formula	case	functional	remark	band shift ΔE in cation layer 7 (defective minus pristine, Fermi levels aligned) [eV]	band shift ΔE in cation layer 8 (defective minus pristine, Fermi levels aligned) [eV]
a shorted capacitor of polar (Pca21) Hf0.5Zr0.5O2 (001) between Mo(110) electrodes	8 cation planes thick, ordered alloy, bcc Mo strained to fit the film, abrupt single-domain model, polarization counted from cubic fluorite, polarized from bottom to top, with one added H atom between cation planes 3 and 4 from the bottom, one per 79 Å², neutral cell, planes counted from the interface that the polarization points away from	r2SCAN+rVV10	not checked against measurements	-0.08	-0.01